- low-density amorphous InGaZnO4 (5.24 g/cm³) with one O atom replaced by N, at an O site originally bonded to Ga at 1.81 Å, Ga at 1.86 Å, Zn at 2.00 Å: DD-PBE0 (remark: a learned potential made the glass; not checked against measurements, and a related check on crystals missed; a single hole may be bound too weakly; one site in one model) Ec − ε(-/0) 0.62 eV, ε(-/0) − Ev 3.23 eV